Simulation summary

According to r²SCANh, InGaAlAs3 in #156 has a calculated widest gap near the Fermi level of 1.127 eV and a calculated gap between filled and empty levels of 1.127 eV.
At the DFT-LDA level, a sheet of In4TeS3 (remark: doubtful: it includes the strain energy of another functional's geometry) shows an energy of mixing from InS and InTe as such sheets of 6.685 meV/atom.
According to PBE0@PBE, indium replacing gallium (site 4 of 4) in Ga2BP3 in #6 (substituted fraction x = 1/8) has a calculated widest gap near the Fermi level of 2.060 eV and a calculated gap between filled and empty levels of 2.060 eV.
According to PBE+D3(BJ), a free-standing 2D crystal of ordered SnS1.5Se0.5 in #6 (1-layer) has a cleavage energy of 0.32 J/m².